Simulation summary

According to DFT-PBE, the (010) face of alumotantite (aluminum tantalate) (t_film = 5.6 Å) has an ionization potential of 7.49 eV. According to DFT-PBEsol, a slab model of the (110) surface of indium arsenide (InAs) (thickness of about 9 Å, with substitution of the outermost As by N) has an ionization potential of 4.86 eV. At the r2SCAN+D4 level, a sheet of In2SeS in R3m (3 layers) (remark: doubtful) shows an ionization potential of 6.16 eV. According to HSE06@PBE, a free-standing 2D crystal of Sn2SSe3 in Cm, no. 8 (1 ML) (remark: doubtful) has an ionization potential of 6.49 eV. According to hybrid DFT (HSE06), the (010) surface of In4AlAs5 in Cm (8.6 Å film) has an ionization potential of 5.43 eV. At the HSE06@PBE level, the Ga2Al2PN3(110) surface in Fmm2, no. 42 (t_film = 7.2 Å) shows an ionization potential of 4.91 eV. According to HSE06@PBE, the B1 magnesium oxide(001) surface (t_film = 6.2 Å) has an ionization potential of 6.48 eV. Experiment gives MgO (Fm-3m) an ionisation energy of 9.1 eV (UPS). According to DFT (r2SCAN), the (11-20) face of potassium lutetium sulfide (KLuS2) in R-3m, no. 166 (t_film = 6.0 Å) has an ionization potential of 4.48 eV.